Formula, Symmetry, Case, Method, Remark, Result
Ti2AlC, "P63/mmc, #194", Ga(i) migration, optB86b-vdW on r2SCAN geometries, not checked against measurements, "activation energy for migration within the (001) plane 0.11 eV; upper limit on the migration energy for diffusion in all three dimensions 7.15 eV; solution energy at the highest saddle point, relative to bulk Ga 0.40 eV"
diffusion of the pair of substitutional Al and a vacancy on Si sites in bulk tetragonal MoSi2, -, -, r²SCAN, this method missed its lab check, migration energy (E_m) 0.60 eV
TiN (titanium nitride), "Fm-3m, #225", Os(i) migration, PBEsol on r2SCAN geometries, not checked against measurements, "activation energy for migration in three dimensions 0.94 eV; solution energy at the highest saddle point, relative to bulk Os 11.99 eV"
Ti2CN, "I41/amd, #141", "Be diffusion via vacancies, alloy with ordered site occupancy, diffusing atom at a Ti lattice site, forming a pair with a missing Ti atom", r²SCAN, not checked against measurements; activation energies built on it missed their lab check, "activation energy for migration in three dimensions 3.47 eV; peak energy of the highest impurity–vacancy exchange step, measured from the most strongly bound impurity–vacancy pair 3.47 eV"
TiSi, Pnma, "Au migration by the interstitial mechanism, axes b < c < a", PBEsol on r2SCAN geometries, not checked against measurements, "E_m along [010] 2.11 eV; activation energy for migration in three dimensions 2.47 eV; solution energy at the highest saddle point, relative to bulk Au 6.28 eV; E_int − E_min, with E_int for the true interstitial and E_min for the lowest-energy form, on a host site 0.51 eV; activation energy for migration as a true interstitial, with no stop on a host atom's site 1.60 eV"
NbB2 (niobium diboride), "P6/mmm, #191", "vanadium diffusion via vacancies, substituting for Nb, as a complex with a vacant Nb site", RPBE on r2SCAN geometries, not checked against measurements; activation energies built on it missed their lab check, "activation energy for migration within the (001) plane 5.41 eV; upper limit on the migration energy for diffusion in all three dimensions 7.93 eV; peak energy of the highest impurity–vacancy exchange step, measured from the most strongly bound impurity–vacancy pair 4.06 eV"
the Nb vacancy on Nb/Si-terminated C40 NbSi2(11-20), -, "ideal cut, lowest-energy termination", RPBE, the same calculation in r2SCAN missed its lab check on pure metals' adatoms; a lower path may exist; may not be converged with the cell's size; this ideal face wouldn't be stable in equilibrium, "E_m (∥ [001]) 3.47 eV; diffusion activation energy parallel to [001], including the defect formation energy, for the stoichiometric crystal at 300 °C 3.78 eV; migration energy barrier transverse to [001] 2.08 eV; activation energy for diffusion perpendicular to [001] (formation + migration), stoichiometric crystal at 300 °C 2.39 eV"
TiB2 (titanium diboride), "P6/mmm, #191", "Au diffusion via vacancies, substituting for Ti, as a complex with a vacant Ti site", PBEsol on r2SCAN geometries, not checked against measurements; an upper bound; activation energies built on it missed their lab check, "activation energy for migration within the (001) plane 5.35 eV; upper limit on the migration energy for diffusion in all three dimensions 8.97 eV; peak energy of the highest impurity–vacancy exchange step, measured from the most strongly bound impurity–vacancy pair 0.90 eV"
theta-TaN, P-6m2, "Zr migration by the vacancy mechanism, path: the lowest for long-range travel, on Ta's site, paired with a vacancy of Ta", PBEsol, not checked against measurements, barrier height for migration 3.99 eV
RuAl (ruthenium aluminide), "Pm-3m, #221", "Hf diffusion via vacancies, substituting for Al, as a complex with a vacant Al site", PBEsol on r2SCAN geometries, not checked against measurements; a structure wasn't relaxed in its final electronic state; activation energies built on it missed their lab check, "activation energy for migration in three dimensions 3.43 eV; peak energy of the highest impurity–vacancy exchange step, measured from the most strongly bound impurity–vacancy pair 3.43 eV"
cubic BAs, F-43m, "Ti migration by the interstitial mechanism, path: the lowest for long-range travel, charge 0", PBEsol, not checked against measurements, "barrier height for migration 3.05 eV; pressure derivative of the migration barrier, dE_m/dP 7.0 Å^3; lowest slope of migration energy vs. tensile biaxial strain in the (001) plane among hop orientations -121 meV/%; biaxial strain sensitivity of the activation energy for migration, (001) plane, tension positive, signed maximum over orientations -74 meV/%; minimum strain derivative of the migration barrier over orientations, uniaxial stress along [110] (tensile strain positive) -157 meV/%; max. dE_m/dε over orientations (uniaxial stress ∥ [110], tensile ε > 0) 75 meV/%"
Nb4N3, "I4/mmm, #139", Sn(i) migration, optB86b-vdW on r2SCAN geometries, not checked against measurements, "activation energy for migration within the (001) plane 2.98 eV; upper limit on the migration energy for diffusion in all three dimensions 3.92 eV; solution energy at the highest saddle point, relative to bulk Sn 10.14 eV"
Ta4N3, "I4/mmm, #139", "Fe(i) migration, rock-salt (B1) derivative with ordered vacancies", r²SCAN, not checked against measurements; the ideal crystal is unstable in this method, "activation energy for migration in three dimensions 3.11 eV; solution energy at the highest saddle point, relative to bulk Fe 7.26 eV"
RuSi (ruthenium monosilicide), "Pm-3m, #221", "Na diffusion via vacancies, substituting for Si, as a complex with a vacant Si site", optB86b-vdW on r2SCAN geometries, not checked against measurements; activation energies built on it missed their lab check, "activation energy for migration in three dimensions 2.20 eV; peak energy of the highest impurity–vacancy exchange step, measured from the most strongly bound impurity–vacancy pair 2.20 eV"
NiAl, Pm-3m, "V migration by the vacancy mechanism, on Ni's site, paired with a vacancy of Ni", optB86b-vdW on r2SCAN geometries, not checked against measurements; an upper bound; activation energies built on it missed their lab check, "activation energy for migration in three dimensions 2.58 eV; peak energy of the highest impurity–vacancy exchange step, measured from the most strongly bound impurity–vacancy pair 2.24 eV"
Ta (tantalum), "Im-3m, #229", Li(i) migration, RPBE on r2SCAN geometries, not checked against measurements; too small to resolve in some methods; activation energies built on it missed their lab check, activation energy for migration in three dimensions -0.01 eV